In on As's site near the interface of HfO2 on In-terminated InAs(001), 1.1 Å into the InAs from interface 2, the lower cation-terminated (001) face of InAs against HfO2, at a site bonded to 4 In; r²SCAN (remark: one site in one model; one charge is only metastable; includes a wider rearrangement of the stack; not converged with the cell's size; the same calculation in HSE06 missed its lab check); (+4/+3) charge transition level above the VBM of InAs 0.46 eV; (+4/+2) charge transition level above the VBM of InAs 0.09 eV; (+3/+2) charge transition level above the VBM of InAs -0.28 eV; (+2/0) charge transition level above the VBM of InAs 0.21 eV
4H-silicon carbide, substitutional P impurity at the C site paired with a substitutional Sc impurity at the Si site, on the quasi-cubic site of C and the quasi-cubic site of Si, net spin 1 μB at charge +1 and 0 μB at charge 0; HISS (remark: this method missed its lab check); (+/0) charge transition level above the VBM 0.53 eV; (+/0) charge transition level below the CBM 3.15 eV
β-silicon nitride, O at an interstitial site paired with O at an interstitial site, net magnetization 0 μB (q = 0), 1 μB (q = -1), metastable geometry for q = -1; HISS (remark: this method missed its lab check); (0/-) charge transition level above the VBM 2.51 eV; (0/-) charge transition level below the CBM 4.12 eV
hydroxylated anatase TiO2(001), with 4.7 terminal OH per nm², surface Ti atom (bonded to 5 O, and to O of the adsorbate; 1.6 Å below the adsorbate-free surface's top heavy atom) beside intact adsorbed H2O2, coverage 0.78 per nm²; r2SCAN on r2SCAN+rVV10 geometries (remark: the real surface's full reconstruction is left out); ground-state q_Bader(Ti) 2.32 e; final-state partial charge on Ti from Bader analysis, including the charge of the core hole 2.12 e